TiZrS2Se2 [P-3m1], neutral Zr vacancy, 24-atom cell
functional: DFT (LDA)
density of states within about 0.4 eV of the Fermi level: 0.556 states/eV per atom

hcp Zn [P63/mmc], (10-10) surface, 11.3 Å film
functional: LDA (VWN)
remark: doubtful
density of states within about 0.4 eV of the Fermi level: 0.257 states/eV per atom

Ag11CuSn4 [Fmm2, #42], As_{Sn} center (site 1 of 2), on 1 of 8 sublattice sites
functional: DFT (r2SCAN)
density of states within about 0.4 eV of the Fermi level: 0.255 states/eV per atom

Al13Os4 [C2/m], Sn substituting for Al (site 1 of 7), 7.69% Sn
functional: DFT (PBE)
density of states within about 0.4 eV of the Fermi level: 0.198 states/eV per atom

Be4PdZn [F-43m, #216], In_{Zn} center, on 1 of 4 sublattice sites
functional: DFT (LDA)
density of states within about 0.4 eV of the Fermi level: 0.145 states/eV per atom

B20 manganese silicide [P213, #198]
functional: DFT (LDA)
density of states within about 0.4 eV of the Fermi level: 0.919 states/eV per atom
spin polarisation near the Fermi level: -9.90 %
largest spin moment on one atom: 0.715 μB
measured: ordered moment = 0.4 μB (B20, for Mn, approximate, helical ordered state)

Zn3Ag [Imm2, #44]
functional: DFT (PBEsol)
density of states within about 0.4 eV of the Fermi level: 0.215 states/eV per atom
Drude plasma energy (mean over directions): 8.807 eV
resistivity times mean free path, ρλ (mean over directions): 9.172 10⁻¹⁶ Ω m²

LaPd2In [P63/mmc]
functional: DFT (PBEsol)
density of states within about 0.4 eV of the Fermi level: 0.531 states/eV per atom